Computed values

r²SCAN+SOC predicts that NaIrPb2O6 (R3) has a D(E) averaged from about 0.4 eV below to about 0.4 eV above E_F of 0.352 states/eV per atom.
DFT-r2SCAN predicts that the neutral Mo vacancy (site 2 of 2) in MoN (P6_3/mmc) (supercell size: 32 atoms) has a D(E) averaged from about 0.4 eV below to about 0.4 eV above E_F of 0.383 states/eV per atom.
DFT-r2SCAN predicts that BaMgAgGe2 (I-4m2) has a D(E) averaged from about 0.4 eV below to about 0.4 eV above E_F of 0.272 states/eV per atom.
HISS gives the neutral Ni vacancy in YNi2In (P6_3/mmc) (supercell size: 32 atoms) a D(E) averaged from about 0.4 eV below to about 0.4 eV above E_F of 0.458 states/eV per atom.
WC predicts that substitutional Si on the Sb site in MgAuSb (I-4m2) (doped at 1 in 8, biaxially strained by -2% in the (001) plane) has a D(E) averaged from about 0.4 eV below to about 0.4 eV above E_F of 0.127 states/eV per atom.
r²SCAN-L gives substitutional Cd on the Ga site in Y3GaO (Cmcm) (sublattice concentration 1/6) a D(E) averaged from about 0.4 eV below to about 0.4 eV above E_F of 0.707 states/eV per atom.
rev-vdW-DF2 predicts that the neutral Sb vacancy in La2AsSb (P6_3/mmc) (supercell size: 32 atoms) has a D(E) averaged from about 0.4 eV below to about 0.4 eV above E_F of 0.423 states/eV per atom.
BLYP gives the neutral La vacancy in LaPtBi (P6_3mc) (supercell size: 54 atoms) a D(E) averaged from about 0.4 eV below to about 0.4 eV above E_F of 0.296 states/eV per atom.
HISS predicts that substitutional P on the N site in Ti3Zn3N (Fd-3m) (sublattice concentration 1/4) has a D(E) averaged from about 0.4 eV below to about 0.4 eV above E_F of 0.485 states/eV per atom.
DFT-HSE06 gives a neutral As interstitial in ZrPdAs (P31m) (27-atom cell) a D(E) averaged from about 0.4 eV below to about 0.4 eV above E_F of 0.344 states/eV per atom.
HSEsol predicts that the neutral Se vacancy (site 2 of 3) in Hf2TaSe3Te3 (P3m1) (supercell size: 36 atoms) has a D(E) averaged from about 0.4 eV below to about 0.4 eV above E_F of 0.356 states/eV per atom.
DFT-HSE06 predicts that In3S4 (I4_1/amd) has a D(E) averaged from about 0.4 eV below to about 0.4 eV above E_F of 0.300 states/eV per atom.